Relaxed structures from a DFT study of atomic Cl adsorbed on Ni/Si-terminated NiSi(111) precovered with 8.6 CO per nm²

They can include metastable forms and reference structures, such as a clean host or a free molecule. Learned potentials proposed many of the starting structures, and made any amorphous part.

A slab (C10ClNi42O10Si48), relaxed in rev-vdW-DF2 with the first 51 atoms held:
111
Lattice="12.2077 0 0 -3.6401 9.4845 0 0 0 25" pbc="T T F"
Si 10.925 0.632 6
Si 5.643 3.794 6
Si 0.36 6.955 6
Ni 10.224 2.833 6.214
Ni 4.942 5.995 6.214
Ni -0.341 9.156 6.214
Si 5.426 0.475 6.349
Si 0.144 3.637 6.349
Si 7.069 6.798 6.349
Si 1.746 1.488 6.425
Si 8.671 4.65 6.425
Si 3.389 7.811 6.425
Ni 3.874 2.291 6.56
Ni -1.409 5.453 6.56
Ni 5.516 8.614 6.56
Si 8.455 1.331 6.774
Si 3.172 4.492 6.774
Si -2.11 7.654 6.774
Ni 6.365 2.25 7.511
Ni 1.083 5.412 7.511
Ni 8.008 8.573 7.511
Ni -0.119 1.743 7.78
Ni 6.806 4.905 7.78
Ni 1.523 8.066 7.78
Si 9.998 2.662 8.517
Si 4.716 5.824 8.517
Si -0.567 8.985 8.517
Ni 2.372 1.702 8.731
Ni 9.297 4.863 8.731
Ni 4.015 8.025 8.731
Si 6.102 0.357 8.942
Si 4.499 2.505 8.866
Si 0.82 3.518 8.942
Si -0.783 5.667 8.866
Si 7.745 6.68 8.942
Si 6.142 8.828 8.866
Ni 8.229 1.16 9.077
Ni 2.947 4.321 9.077
Ni -2.336 7.483 9.077
Si 0.603 0.2 9.291
Si 7.528 3.361 9.291
Si 2.246 6.522 9.291
Ni 10.721 1.119 10.028
Ni 5.438 4.28 10.028
Ni 0.156 7.441 10.028
Ni 4.236 0.612 10.296
Ni -1.046 3.773 10.296
Ni 5.879 6.934 10.296
Si 2.147 1.531 11.033
Si 9.072 4.692 11.033
Si 3.789 7.854 11.033
Ni 1.423 3.719 11.187
Ni 8.377 6.869 11.193
Ni 6.684 0.588 11.269
Si 8.839 1.389 11.341
Si 3.562 4.537 11.379
Si -1.699 7.71 11.378
Si 6.875 8.707 11.425
Si 5.171 2.413 11.476
Ni 0.397 0.006 11.642
Ni 7.291 3.199 11.635
Si -0.073 5.515 11.552
Ni 2.029 6.322 11.561
Si 1.326 8.539 11.845
Si -0.302 2.242 11.851
Si 6.561 5.42 11.867
Ni 2.865 0.014 12.607
Ni 9.741 3.109 12.58
Ni 4.436 6.314 12.592
Ni 4.983 8.943 12.611
Ni 3.295 2.681 12.791
Ni -1.995 5.786 12.791
Si 1.252 3.549 13.525
Si 8.201 6.648 13.506
Si 6.452 0.381 13.599
Si 0.975 0.423 13.926
Si 9.536 1.158 13.876
Ni 5.825 2.621 13.893
Si 7.928 3.842 13.86
Si 2.481 6.67 13.867
Si -1.051 7.551 13.898
Ni 7.434 8.839 13.864
Si 4.22 4.386 13.954
Ni 0.301 5.687 14.132
Ni -0.581 2.119 14.233
Ni 1.09 8.472 14.214
Si -1.509 4.246 14.34
Ni 6.282 5.465 14.267
Si 5.381 7.571 14.285
Si 3.899 1.21 14.351
C 8.056 0.147 14.513
C 3.172 5.379 15.276
C -2.03 8.526 15.272
O 4.609 8.573 15.449
C 9.184 4.181 15.548
C 6.295 2.443 15.607
C 7.354 8.672 15.645
C 0.182 5.589 15.93
C -0.447 2.167 16.023
C 1.322 8.444 15.996
C 6.243 5.522 16.066
Cl 3.245 1.685 16.293
O 3.082 5.384 16.469
O -2.057 8.421 16.463
O 6.581 2.263 16.706
O 8.902 4.281 16.695
O 7.357 8.566 16.79
O 0.115 5.492 17.072
O 1.558 8.416 17.116
O -0.322 2.201 17.163
O 6.166 5.588 17.207

A slab (C10ClNi42O10Si48), relaxed in rev-vdW-DF2 with the first 51 atoms held:
111
Lattice="12.2077 0 0 -3.6401 9.4845 0 0 0 25" pbc="T T F"
Si 10.925 0.632 6
Si 5.643 3.794 6
Si 0.36 6.955 6
Ni 10.224 2.833 6.214
Ni 4.942 5.995 6.214
Ni -0.341 9.156 6.214
Si 5.426 0.475 6.349
Si 0.144 3.637 6.349
Si 7.069 6.798 6.349
Si 1.746 1.488 6.425
Si 8.671 4.65 6.425
Si 3.389 7.811 6.425
Ni 3.874 2.291 6.56
Ni -1.409 5.453 6.56
Ni 5.516 8.614 6.56
Si 8.455 1.331 6.774
Si 3.172 4.492 6.774
Si -2.11 7.654 6.774
Ni 6.365 2.25 7.511
Ni 1.083 5.412 7.511
Ni 8.008 8.573 7.511
Ni -0.119 1.743 7.78
Ni 6.806 4.905 7.78
Ni 1.523 8.066 7.78
Si 9.998 2.662 8.517
Si 4.716 5.824 8.517
Si -0.567 8.985 8.517
Ni 2.372 1.702 8.731
Ni 9.297 4.863 8.731
Ni 4.015 8.025 8.731
Si 6.102 0.357 8.942
Si 4.499 2.505 8.866
Si 0.82 3.518 8.942
Si -0.783 5.667 8.866
Si 7.745 6.68 8.942
Si 6.142 8.828 8.866
Ni 8.229 1.16 9.077
Ni 2.947 4.321 9.077
Ni -2.336 7.483 9.077
Si 0.603 0.2 9.291
Si 7.528 3.361 9.291
Si 2.246 6.522 9.291
Ni 10.721 1.119 10.028
Ni 5.438 4.28 10.028
Ni 0.156 7.441 10.028
Ni 4.236 0.612 10.296
Ni -1.046 3.773 10.296
Ni 5.879 6.934 10.296
Si 2.147 1.531 11.033
Si 9.072 4.692 11.033
Si 3.789 7.854 11.033
Ni 1.43 3.716 11.194
Ni 8.361 6.885 11.166
Ni 6.689 0.572 11.272
Si 8.856 1.417 11.373
Si 5.147 2.394 11.45
Si 3.566 4.533 11.374
Si -1.712 7.684 11.369
Si -0.07 5.518 11.546
Si 6.838 8.719 11.47
Ni 7.263 3.181 11.588
Ni 2.035 6.316 11.55
Ni -3.263 9.483 11.634
Si 1.306 8.519 11.843
Si -0.334 2.233 11.852
Si 6.592 5.451 11.861
Ni 9.693 3.15 12.636
Ni 4.448 6.295 12.582
Ni -0.813 9.454 12.594
Ni 4.954 9.026 12.658
Ni 3.297 2.684 12.786
Ni -1.977 5.799 12.769
Si 1.284 3.551 13.531
Si 8.26 6.772 13.485
Si 6.423 0.295 13.604
Si 7.517 3.781 13.75
Ni 5.642 2.453 13.846
Si 0.961 0.351 13.947
Si 4.294 4.39 13.947
Si 2.488 6.618 13.869
Si -1.073 7.511 13.919
Ni 7.359 8.921 13.898
Ni -0.472 2.108 14.172
Ni 0.324 5.675 14.178
Ni 1.058 8.408 14.212
Si 9.424 1.351 14.264
Si -1.445 4.25 14.309
Ni 6.347 5.619 14.265
Si 5.337 7.613 14.295
Si 3.756 1.136 14.351
C 7.997 0.113 14.567
C 8.882 3.104 14.77
C 3.253 5.35 15.29
C -2.065 8.446 15.299
O 4.54 8.515 15.493
C 6.089 2.378 15.571
O 9.659 3.955 15.574
C 7.287 8.78 15.684
C -0.298 2.226 15.951
C 6.541 5.547 16.036
C 0.235 5.6 15.977
C 1.328 8.446 15.986
Cl 3.127 1.602 16.3
O 3.165 5.368 16.481
O -2.143 8.314 16.485
O 6.363 2.276 16.683
O 7.312 8.706 16.832
O -0.131 2.276 17.085
O 0.161 5.524 17.12
O 1.591 8.457 17.101
O 6.716 5.505 17.168

A slab (C10ClNi42O10Si48), relaxed in rev-vdW-DF2 with the first 51 atoms held:
111
Lattice="12.2077 0 0 -3.6401 9.4845 0 0 0 25" pbc="T T F"
Si 10.925 0.632 6
Si 5.643 3.794 6
Si 0.36 6.955 6
Ni 10.224 2.833 6.214
Ni 4.942 5.995 6.214
Ni -0.341 9.156 6.214
Si 5.426 0.475 6.349
Si 0.144 3.637 6.349
Si 7.069 6.798 6.349
Si 1.746 1.488 6.425
Si 8.671 4.65 6.425
Si 3.389 7.811 6.425
Ni 3.874 2.291 6.56
Ni -1.409 5.453 6.56
Ni 5.516 8.614 6.56
Si 8.455 1.331 6.774
Si 3.172 4.492 6.774
Si -2.11 7.654 6.774
Ni 6.365 2.25 7.511
Ni 1.083 5.412 7.511
Ni 8.008 8.573 7.511
Ni -0.119 1.743 7.78
Ni 6.806 4.905 7.78
Ni 1.523 8.066 7.78
Si 9.998 2.662 8.517
Si 4.716 5.824 8.517
Si -0.567 8.985 8.517
Ni 2.372 1.702 8.731
Ni 9.297 4.863 8.731
Ni 4.015 8.025 8.731
Si 6.102 0.357 8.942
Si 4.499 2.505 8.866
Si 0.82 3.518 8.942
Si -0.783 5.667 8.866
Si 7.745 6.68 8.942
Si 6.142 8.828 8.866
Ni 8.229 1.16 9.077
Ni 2.947 4.321 9.077
Ni -2.336 7.483 9.077
Si 0.603 0.2 9.291
Si 7.528 3.361 9.291
Si 2.246 6.522 9.291
Ni 10.721 1.119 10.028
Ni 5.438 4.28 10.028
Ni 0.156 7.441 10.028
Ni 4.236 0.612 10.296
Ni -1.046 3.773 10.296
Ni 5.879 6.934 10.296
Si 2.147 1.531 11.033
Si 9.072 4.692 11.033
Si 3.789 7.854 11.033
Ni 8.359 6.879 11.18
Ni 6.708 0.57 11.321
Ni 1.387 3.743 11.282
Si 3.548 4.543 11.336
Si 8.874 1.372 11.397
Si 5.201 2.399 11.406
Si -1.712 7.696 11.384
Si -0.12 5.568 11.486
Si 6.876 8.681 11.517
Ni 7.307 3.153 11.571
Ni 1.999 6.352 11.633
Ni -3.245 9.483 11.562
Si 6.622 5.396 11.844
Si -0.334 2.211 11.852
Si 1.279 8.572 11.88
Ni 3.322 2.628 12.615
Ni 4.451 6.261 12.558
Ni -0.837 9.474 12.604
Ni 9.774 3.171 12.668
Ni 4.962 8.91 12.693
Ni -1.992 5.834 12.814
Si 8.181 6.736 13.511
Si 1.17 3.515 13.628
Si 6.656 0.273 13.74
Si 7.854 3.696 13.739
Ni 5.819 2.555 13.803
Si 0.84 0.341 13.872
Si 9.479 1.256 13.93
Si 4.247 4.339 13.873
Ni 0.512 5.757 13.932
Si 2.618 6.949 13.855
Si -1.057 7.549 13.965
Ni 7.22 8.864 14.097
Ni -0.57 2.123 14.239
Ni 6.33 5.34 14.233
Si 3.805 1.251 14.27
Si 5.38 7.44 14.311
Ni 1.021 8.616 14.285
Si -1.403 4.345 14.382
C 2.79 3.299 14.525
C 7.972 0.884 15.161
C -2.096 8.542 15.285
O 3.027 2.235 15.445
C 3.884 7.262 15.534
C 5.786 2.523 15.593
C 0.931 5.59 15.662
C 7.121 8.731 15.893
C -0.312 2.103 16.016
C 6.491 5.431 16.017
C 0.988 8.702 16.086
Cl 10.025 4.695 16.304
O 7.986 0.76 16.355
O -2.183 8.556 16.478
O 5.782 2.523 16.742
O 3.614 7.275 16.688
O 1.187 5.416 16.768
O 7.083 8.64 17.036
O -0.051 2.079 17.131
O 6.631 5.513 17.152
O 0.948 8.812 17.225

A slab (C10Ni42O10Si48), relaxed in rev-vdW-DF2 with the first 51 atoms held:
110
Lattice="12.2077 0 0 -3.6401 9.4845 0 0 0 25" pbc="T T F"
Si 10.925 0.632 6
Si 5.643 3.794 6
Si 0.36 6.955 6
Ni 10.224 2.833 6.214
Ni 4.942 5.995 6.214
Ni -0.341 9.156 6.214
Si 5.426 0.475 6.349
Si 0.144 3.637 6.349
Si 7.069 6.798 6.349
Si 1.746 1.488 6.425
Si 8.671 4.65 6.425
Si 3.389 7.811 6.425
Ni 3.874 2.291 6.56
Ni -1.409 5.453 6.56
Ni 5.516 8.614 6.56
Si 8.455 1.331 6.774
Si 3.172 4.492 6.774
Si -2.11 7.654 6.774
Ni 6.365 2.25 7.511
Ni 1.083 5.412 7.511
Ni 8.008 8.573 7.511
Ni -0.119 1.743 7.78
Ni 6.806 4.905 7.78
Ni 1.523 8.066 7.78
Si 9.998 2.662 8.517
Si 4.716 5.824 8.517
Si -0.567 8.985 8.517
Ni 2.372 1.702 8.731
Ni 9.297 4.863 8.731
Ni 4.015 8.025 8.731
Si 6.102 0.357 8.942
Si 4.499 2.505 8.866
Si 0.82 3.518 8.942
Si -0.783 5.667 8.866
Si 7.745 6.68 8.942
Si 6.142 8.828 8.866
Ni 8.229 1.16 9.077
Ni 2.947 4.321 9.077
Ni -2.336 7.483 9.077
Si 0.603 0.2 9.291
Si 7.528 3.361 9.291
Si 2.246 6.522 9.291
Ni 10.721 1.119 10.028
Ni 5.438 4.28 10.028
Ni 0.156 7.441 10.028
Ni 4.236 0.612 10.296
Ni -1.046 3.773 10.296
Ni 5.879 6.934 10.296
Si 2.147 1.531 11.033
Si 9.072 4.692 11.033
Si 3.789 7.854 11.033
Ni 1.429 3.72 11.184
Ni 8.372 6.875 11.197
Ni 6.688 0.59 11.257
Si 8.84 1.39 11.34
Si 3.561 4.533 11.386
Si -1.712 7.711 11.359
Si 6.873 8.711 11.436
Si 5.168 2.398 11.511
Si -0.079 5.519 11.545
Ni 0.388 0.016 11.638
Ni 7.291 3.199 11.621
Ni 2.024 6.326 11.572
Si -0.305 2.246 11.85
Si 1.341 8.556 11.849
Si 6.569 5.417 11.865
Ni -0.758 9.478 12.547
Ni 9.737 3.114 12.582
Ni 4.445 6.318 12.587
Ni 4.975 8.951 12.608
Ni 3.306 2.657 12.818
Ni -1.996 5.809 12.799
Si 1.252 3.548 13.513
Si 8.202 6.658 13.513
Si 6.44 0.42 13.617
Si 9.542 1.161 13.873
Ni 5.83 2.665 13.89
Si 7.909 3.788 13.873
Si 4.225 4.386 13.937
Si 2.5 6.692 13.88
Si -1.026 7.585 13.873
Ni 7.484 8.869 13.886
Si 1.052 0.458 13.965
Ni 0.32 5.698 14.105
Ni -0.578 2.119 14.221
Ni 1.095 8.48 14.194
Si -1.52 4.259 14.339
Ni 6.298 5.449 14.257
Si 5.422 7.574 14.267
C 8.063 0.143 14.501
Si 3.462 1.179 14.552
C 3.187 5.385 15.267
C -1.983 8.492 15.32
O 4.628 8.564 15.429
C 6.006 2.372 15.643
C 9.172 4.123 15.557
C 7.371 8.703 15.66
C 0.211 5.627 15.904
C -0.428 2.202 16.01
C 1.269 8.568 15.982
C 6.271 5.516 16.055
O 3.11 5.364 16.462
O -2.074 8.316 16.494
O 8.895 4.154 16.709
O 6.196 2.188 16.762
O 7.369 8.6 16.806
O 0.155 5.574 17.05
O -0.278 2.258 17.145
O 1.459 8.62 17.111
O 6.214 5.58 17.197
